Calculated properties

| compound | case | theory | remark | result |
|---|---|---|---|---|
| atom of sulfur replacing scandium at the coincidence interface joining the (111) face of Al3Sc to the (0001) face of ruthenium | one solute atom per 0.87 nm², with Ru strained 2.7% and 2.7% to fit a 3:13 surface-cell match at 16.1° rotation | RPBE | not checked against measurements; an idealized interface, with no sites tried inside the Ru | energy of the solute at its most stable segregation site minus that on a substitutional site in bulk Al3Sc -1.21 eV |
| atom of aluminum replacing scandium at the coincidence interface joining the (111) face of Al3Sc to the (0001) face of titanium | 1 antisite per 0.87 nm², 1:4 surface-cell coincidence, twist 0°, Ti strain -1.6% and -1.6% | DFT (r2SCAN) | not checked against measurements; an idealized interface, with no sites tried inside the Ti | energy of the solute at its most stable segregation site minus that on a substitutional site in bulk Al3Sc -1.60 eV |
| Al3Sc (L12, Cu3Au structure type), Σ5 (210)[001] symmetric tilt GB, Si on Al site | on the most open Al site of the GB, 1 solute/1.12 nm² | DFT (r2SCAN) | not checked against measurements | energy change on moving the solute from a substitutional site in bulk Al3Sc to the segregation site -0.05 eV |
| Sc on the Al site at the coincidence interface between Al3Sc(111) and N-terminated TiN(111) | substituting on the most open Al site, one antisite atom per 0.87 nm², matched at 1:4 surface cells, rotated by 0°, TiN strained by -3.4% and -3.4% | DFT (r2SCAN) | not checked against measurements; an idealized interface, with no sites tried inside the TiN | energy change on moving the solute from a substitutional site in bulk Al3Sc to the segregation site 0.02 eV |
| Sc substituting for Al at the coincidence interface of Al3Sc(111) with Si-terminated 3C-SiC(111) | substituting on the most open Al site, one antisite atom per 1.16 nm², matched at 4:13 surface cells, rotated by 13.9°, SiC strained by 4.1% and 4.1% | DFT (r2SCAN) | not checked against measurements; an idealized interface, with no sites tried inside the SiC | energy change on moving the solute from a substitutional site in bulk Al3Sc to the segregation site -0.76 eV |
| P substituting for Al at the coincidence interface of Al3Sc(111) with Ta-terminated WC-type TaN(0001) | one impurity atom per 0.87 nm², near-coincidence match of 1:4 surface cells, in-plane rotation 0°, misfit accommodated by straining TaN -1.6% and -1.6% | DFT (PBEsol) | not checked against measurements; an idealized interface, with no sites tried inside the TaN | energy of the solute at its most stable segregation site minus that on a substitutional site in bulk Al3Sc -0.39 eV |
| Cu_Al substitutional defect at the coincidence interface between Al3Sc(111) and O-terminated SiO2(0001) (α-quartz) | one impurity atom per 0.87 nm², near-coincidence match of 3:4 surface cells, in-plane rotation 30°, misfit accommodated by straining SiO2 1.7% and 1.7% | RPBE | not checked against measurements; an idealized interface, with no sites tried inside the SiO2; the partner has distorted; a lower structure may exist; the solute relaxes over 1 Å off that site | energy of the solute at its most stable segregation site minus that on a substitutional site in bulk Al3Sc -0.74 eV |
| S substituting for Sc at the metastable form of the coincidence interface of Al3Sc(111) with N-terminated wurtzite AlN(000-1) | substituting for Sc 1.3 Å from the interface plane, one solute atom per 1.16 nm², matched at 4:13 surface cells, rotated by 13.9°, AlN strained by 3.2% and 3.2% | DFT (r2SCAN) | not checked against measurements; an idealized interface, with no sites tried inside the AlN; the clean interface may be only metastable; the solute relaxes over 1 Å off that site | energy change on moving the solute from a substitutional site in bulk Al3Sc to the segregation site -2.84 eV |
| Si substituting for Sc at the coincidence interface of Al3Sc(111) with two sheets of graphene | substituting on the most open Sc site, one solute atom per 0.87 nm², matched at 3:16 surface cells, rotated by 30°, graphene strained by 1.8% and 1.8% | r2SCAN+rVV10 | not checked against measurements; an idealized interface, with no sites tried inside the graphene; the solute relaxes over 1 Å off that site | energy change on moving the solute from a substitutional site in bulk Al3Sc to the segregation site -1.26 eV |